Calculated properties

DFT (r2SCAN) gives Ruddlesden-Popper Sr2MnO4 a volumetric mass density of 5.47 g/cm3, a formation energy with respect to competing phases of -5 meV atom⁻¹ and an E_coh per atom of 5.37 eV atom⁻¹.
DFT (r2SCAN) predicts that BaSr4Ti5O15 [P4/mmm] has a volumetric mass density of 5.31 g/cm3, a formation energy with respect to competing phases of 3 meV atom⁻¹ and an E_coh per atom of 6.44 eV atom⁻¹. When Ba0.2Sr0.8TiO3 (alloy, cubic perovskite, Pm-3m) is measured, the density is 5.317 g/cm³ (ceramic, X-ray (theoretical) density from measured unit cell volume, X-ray diffraction).
r²SCAN+rVV10 gives HfSb2 [Immm] (no spin) a volumetric mass density of 9.49 g/cm3, an E_coh per atom of 4.49 eV atom⁻¹ and an electronic density of states at the Fermi level N(EF) of 0.456 per eV per atom.
DFT (r2SCAN) gives Nb2SiC [P63/mmc] a volumetric mass density of 6.74 g/cm3, a formation energy with respect to competing phases of 65 meV atom⁻¹, an E_coh per atom of 6.90 eV atom⁻¹ and an electronic density of states at the Fermi level N(EF) of 0.30 per eV per atom.
r²SCAN+U gives Mn2O(PO4) [C2/c] a volumetric mass density of 3.97 g/cm3 and a formation energy with respect to competing phases of 21 meV atom⁻¹.
DFT (r2SCAN) gives HfZrSb [I4/mmm] a volumetric mass density of 9.71 g/cm3, a formation energy with respect to competing phases of -5 meV atom⁻¹, an E_coh per atom of 5.52 eV atom⁻¹ and an electronic density of states at the Fermi level N(EF) of 0.57 per eV per atom.
r²SCAN+rVV10 gives KBaI3 [R3c] a volumetric mass density of 3.64 g/cm3, a formation energy with respect to competing phases of 73 meV atom⁻¹ and an E_coh per atom of 3.36 eV atom⁻¹.
DFT (r2SCAN) predicts that Na4VO4 [P-1] has a volumetric mass density of 2.81 g/cm3, a formation energy with respect to competing phases of 11 meV atom⁻¹ and an E_coh per atom of 4.33 eV atom⁻¹.
r²SCAN+U+rVV10 predicts that Fe9O10 [P-1] has a volumetric mass density of 5.60 g/cm3 and a formation energy with respect to competing phases of 35 meV atom⁻¹.
DFT (r2SCAN) gives NaScS2 [R-3m] a volumetric mass density of 2.73 g/cm3, a formation energy with respect to competing phases of -168 meV atom⁻¹ and an E_coh per atom of 4.77 eV atom⁻¹.
DFT (r2SCAN) predicts that Fe2CoB2 [P4/mbm] has a volumetric mass density of 7.36 g/cm3, a formation energy with respect to competing phases of 27 meV atom⁻¹, an E_coh per atom of 5.52 eV atom⁻¹ and an electronic density of states at the Fermi level N(EF) of 0.51 per eV per atom.
r²SCAN+U gives mawbyite (PbFe2(AsO4)2(OH)2) a volumetric mass density of 5.30 g/cm3 and a formation energy with respect to competing phases of 7 meV atom⁻¹. As measured, PbFe2(AsO4)2(OH)2 (carminite, Cccm) has a density of 5.22 g/cm³ (natural mineral, Western Australia).
r²SCAN+U gives pyrochlore Lu2Mn2O7 a volumetric mass density of 8.04 g/cm3 and a formation energy with respect to competing phases of -66 meV atom⁻¹.
optB86b-vdW gives Ga2GeSe [I-42d] a volumetric mass density of 4.98 g/cm3 and a formation energy with respect to competing phases of 4 meV atom⁻¹.
DFT (r2SCAN) gives trigonal Mg3As2 a volumetric mass density of 3.49 g/cm3, a formation energy with respect to competing phases of 31 meV atom⁻¹ and an E_coh per atom of 2.94 eV atom⁻¹. Measurements on Mg3As2 (phase not stated) find a density of 3.15 g/cm³ (298 K).
r²SCAN+U gives orthorhombic Ni3(AsO4)2 a volumetric mass density of 5.52 g/cm3 and a formation energy with respect to competing phases of -25 meV atom⁻¹. Measurements on Ni3(AsO4)2 (xanthiosite, P21/c) find a density of 5.47 g/cm³.
r²SCAN+U gives wurtzite MnO [P63mc] a volumetric mass density of 4.43 g/cm3 and a formation energy with respect to competing phases of -57 meV atom⁻¹. In experiments on MnO (cubic, Fm-3m), the density is 5.37 g/cm³ (298 K).
r²SCAN+rVV10 predicts that Ga3Te [R-3m] has a volumetric mass density of 6.35 g/cm3, a formation energy with respect to competing phases of 202 meV atom⁻¹, an E_coh per atom of 2.91 eV atom⁻¹ and an electronic density of states at the Fermi level N(EF) of 0.38 per eV per atom.
DFT (r2SCAN) predicts that V2S3 [P21/m] has a volumetric mass density of 3.81 g/cm3, a formation energy with respect to competing phases of 18 meV atom⁻¹ and an E_coh per atom of 4.86 eV atom⁻¹. Experimentally, V2S3 (phase not stated) has a density of 4.7 g/cm³ (288 to 298 K).
DFT (r2SCAN) predicts that Ti5Fe3 [P4/mmm] has a volumetric mass density of 6.16 g/cm3, a formation energy with respect to competing phases of 47 meV atom⁻¹, an E_coh per atom of 4.80 eV atom⁻¹ and an electronic density of states at the Fermi level N(EF) of 0.72 per eV per atom.
DFT (r2SCAN) gives HfTi5N5 [Cm] a volumetric mass density of 6.85 g/cm3, a formation energy with respect to competing phases of 20 meV atom⁻¹, an E_coh per atom of 6.71 eV atom⁻¹ and an electronic density of states at the Fermi level N(EF) of 0.44 per eV per atom.
DFT (r2SCAN) predicts that BaRuO4 [P21/c] has a volumetric mass density of 4.85 g/cm3, a formation energy with respect to competing phases of 2 meV atom⁻¹ and an E_coh per atom of 5.09 eV atom⁻¹.
DFT (r2SCAN) gives ZrNiSb [Pnma] a volumetric mass density of 8.45 g/cm3, a formation energy with respect to competing phases of 42 meV atom⁻¹, an E_coh per atom of 4.98 eV atom⁻¹ and an electronic density of states at the Fermi level N(EF) of 0.48 per eV per atom.
DFT (r2SCAN) gives InTi4N3 [P63/mmc] a volumetric mass density of 6.12 g/cm3, a formation energy with respect to competing phases of -14 meV atom⁻¹, an E_coh per atom of 6.03 eV atom⁻¹ and an electronic density of states at the Fermi level N(EF) of 0.23 per eV per atom.